Simulation summary

| formula | theory | shortest Pb-O distance (centre to ligand) [Å] | longest Pb-O distance (centre to ligand) [Å] | intrinsic atomic orbital charge on the central Pb [e] | Bader charge on the central Pb [e] | distance between the two central atoms [Å] |
|---|---|---|---|---|---|---|
| gaseous [Pb(OiPr)2]2 | PBE0-D3(BJ) | 2.101 | 2.286 | 0.95 | 1.30 | 3.664 |